Relaxed structures from a DFT study of the reaction O-GaCl2* + H2O → O-GaCl(OH)* + HCl (co-reactant's ligand exchange; following O-H* + GaCl3 → O-GaCl2* + HCl; the grafted Ga is bonded to one O and one OH of the surface) on α-cristobalite SiO2(101) with 4.9 single silanols per nm²

They can include metastable forms, forms that only their symmetry keeps from distorting, and reference structures, such as a clean host or a free molecule. Many lattices were held, and may come from another functional. Learned potentials proposed many of the starting structures, and made any amorphous part.

A slab (1 Cl, 1 Ga, 16 H, 65 O and 32 Si atoms), relaxed in r2SCAN+rVV10 with the first 40 atoms held:
115
Lattice="12.8567 0 0 -2.0524 12.6918 0 0 0 27.5" pbc="T T F"
H 7.08 2.814 6
H 3.353 5.987 6
H -0.375 9.16 6
H 8.755 12.333 6
H 1.73 0.184 6.474
H 10.859 3.357 6.474
H 7.132 6.53 6.474
H 3.405 9.703 6.474
O 5.86 1.102 7.332
O 2.133 4.275 7.332
O 11.262 7.448 7.332
O 7.535 10.621 7.332
Si 6.589 2.542 7.355
Si 2.862 5.715 7.355
Si -0.866 8.888 7.355
Si 8.264 12.061 7.355
Si 2.254 0.294 7.843
O 9.266 0.518 7.774
Si 11.383 3.467 7.843
O 5.539 3.691 7.774
Si 7.656 6.64 7.843
O 1.812 6.864 7.774
Si 3.929 9.813 7.843
O 10.942 10.037 7.774
O 0 2.816 7.898
O 9.129 5.989 7.898
O 5.402 9.162 7.898
O 1.675 12.335 7.898
Si 5.232 0.017 8.345
O 2.383 1.84 8.29
Si 1.505 3.19 8.345
O 11.512 5.013 8.29
Si 10.634 6.363 8.345
O 7.785 8.186 8.29
Si 6.907 9.536 8.345
O 4.058 11.358 8.29
O 7.806 2.577 8.414
O 4.078 5.75 8.414
O 0.351 8.923 8.414
O 9.48 12.096 8.414
Si 9.108 1.721 8.851
O 10.409 2.677 8.867
Si 5.378 4.892 8.854
O 6.679 5.85 8.865
Si 1.648 8.064 8.85
O 2.954 9.018 8.867
Si 10.782 11.237 8.856
O -0.775 12.196 8.865
O 5.227 0.663 9.827
O 1.527 3.847 9.815
O 10.657 7.014 9.819
O 6.918 10.166 9.834
O 1.434 7.469 10.335
O 8.934 1.145 10.354
O 5.195 4.314 10.353
O 10.603 10.656 10.353
O 0.1 2.168 11.234
O 9.183 5.367 11.228
Si 4.552 0.426 11.273
Si 0.86 3.599 11.258
Si 9.981 6.778 11.26
O 5.462 8.532 11.294
Si 6.268 9.934 11.287
O 1.748 11.689 11.263
O 3.551 1.634 11.644
O -0.178 4.793 11.587
O 8.97 7.992 11.593
O 5.261 11.159 11.623
Si 9.44 1.386 11.876
Si 5.675 4.525 11.888
Si 1.924 7.675 11.864
Si 11.098 10.863 11.887
O 10.898 0.765 12.143
O 7.149 3.916 12.134
O 3.394 7.038 12.073
O -0.294 10.239 12.13
O 9.543 2.951 12.238
O 2.078 9.237 12.229
O -1.641 12.433 12.248
O 5.795 6.095 12.256
O 5.752 0.469 12.374
Si 12.455 1.126 12.38
O 2.024 3.647 12.376
Si 8.691 4.319 12.37
O 11.138 6.786 12.39
Si 4.92 7.445 12.376
O 7.429 9.97 12.413
Si 1.257 10.625 12.404
Si -0.401 5.913 12.74
Si 5.041 12.345 12.69
O 8.376 0.607 12.83
Si 3.33 2.781 12.78
O 4.629 3.746 12.843
O 0.878 6.901 12.827
Si 8.758 9.103 12.757
O 10.03 10.097 12.837
O -0.165 1.806 13.839
O 8.922 4.995 13.833
O 1.552 11.258 13.84
O 5.04 8.083 13.874
H 0.742 1.764 14.182
O 2.922 2.149 14.211
H 9.827 4.946 14.176
O -0.762 5.194 14.156
O 8.416 8.383 14.174
O 4.681 11.669 14.171
H 8.809 7.52 14.348
H 5.915 8.056 14.283
H -0.34 4.349 14.354
H 5.287 11.031 14.575
H 3.525 1.601 14.741
Ga 2.843 11.271 15.098
H 3.619 9.082 15.268
O 3.495 9.815 15.885
Cl 4.661 0.363 16.27

A slab (1 Cl, 1 Ga, 16 H, 65 O and 32 Si atoms), relaxed in r2SCAN+rVV10 with the first 40 atoms held:
115
Lattice="12.8567 0 0 -2.0524 12.6918 0 0 0 27.5" pbc="T T F"
H 7.08 2.814 6
H 3.353 5.987 6
H -0.375 9.16 6
H 8.755 12.333 6
H 1.73 0.184 6.474
H 10.859 3.357 6.474
H 7.132 6.53 6.474
H 3.405 9.703 6.474
O 5.86 1.102 7.332
O 2.133 4.275 7.332
O 11.262 7.448 7.332
O 7.535 10.621 7.332
Si 6.589 2.542 7.355
Si 2.862 5.715 7.355
Si -0.866 8.888 7.355
Si 8.264 12.061 7.355
Si 2.254 0.294 7.843
O 9.266 0.518 7.774
Si 11.383 3.467 7.843
O 5.539 3.691 7.774
Si 7.656 6.64 7.843
O 1.812 6.864 7.774
Si 3.929 9.813 7.843
O 10.942 10.037 7.774
O 0 2.816 7.898
O 9.129 5.989 7.898
O 5.402 9.162 7.898
O 1.675 12.335 7.898
Si 5.232 0.017 8.345
O 2.383 1.84 8.29
Si 1.505 3.19 8.345
O 11.512 5.013 8.29
Si 10.634 6.363 8.345
O 7.785 8.186 8.29
Si 6.907 9.536 8.345
O 4.058 11.358 8.29
O 7.806 2.577 8.414
O 4.078 5.75 8.414
O 0.351 8.923 8.414
O 9.48 12.096 8.414
Si 1.645 8.063 8.848
Si 9.107 1.72 8.856
O 10.409 2.675 8.867
Si 5.378 4.896 8.859
O 6.683 5.848 8.865
O 2.955 9.014 8.868
Si 10.781 11.238 8.852
O -0.774 12.195 8.865
O 5.236 0.661 9.828
O 1.536 3.831 9.822
O 10.651 7.006 9.823
O 6.965 10.153 9.833
O 1.396 7.462 10.324
O 10.588 10.655 10.343
O 8.926 1.151 10.365
O 5.184 4.372 10.378
O 0.081 2.154 11.225
O 9.224 5.32 11.239
O 5.504 8.478 11.244
O 1.752 11.662 11.229
Si 4.558 0.399 11.269
Si 0.866 3.571 11.262
Si 9.995 6.749 11.27
Si 6.316 9.878 11.276
O -0.162 4.773 11.592
O 8.967 7.943 11.621
O 5.281 11.091 11.58
O 3.57 1.606 11.661
Si 1.905 7.658 11.845
Si 9.414 1.355 11.9
Si 5.647 4.554 11.923
Si 11.089 10.858 11.871
O 3.377 7.007 12
O 7.128 3.953 12.139
O -0.303 10.221 12.087
O 10.885 0.756 12.157
O 2.07 9.218 12.213
O -1.642 12.426 12.239
O 9.481 2.911 12.308
O 5.76 0.395 12.373
Si 12.446 1.114 12.377
O 2.017 3.591 12.394
Si 8.676 4.311 12.389
O 5.738 6.107 12.388
O 11.161 6.766 12.388
Si 4.879 7.474 12.35
O 7.441 9.897 12.431
Si 1.242 10.604 12.367
Si -0.388 5.887 12.748
Si 5.042 12.251 12.661
O 8.362 0.527 12.837
Si 3.335 2.742 12.807
O 0.89 6.88 12.836
Si 8.795 9.061 12.792
O 10.027 10.104 12.824
O 4.616 3.734 12.855
O 4.967 8.341 13.738
O -0.161 1.796 13.835
O 8.88 5.017 13.844
O 1.505 11.245 13.805
O 4.663 11.443 14.092
H 0.745 1.737 14.179
O 2.975 2.101 14.24
H 9.787 5.035 14.183
O -0.74 5.161 14.161
O 8.66 8.37 14.243
H 5.025 10.538 14.168
H -0.371 4.282 14.314
H 8.509 7.419 14.276
H 4.526 8.021 14.532
H 3.631 1.552 14.735
Ga 2.823 11.495 14.987
O 4.75 0.523 15.505
H 5.216 0.758 16.312
Cl 3.212 9.89 16.358
